First-principles data

Crystal, Symmetry, Case, Theory, Remark, Electron effective mass [m_0]
Cd4SSe3, No. 25, -, DFT (PBEsol), -, 0.06
C30H36Br2N2O4, No. 2, -, vdW-DF2, doubtful, 5.36
BaAs2O4, No. 166, -, rev-vdW-DF2, -, 1.85
GeH3Cl, Cmc21, at 2 GPa, HSE06+D3, -, 0.51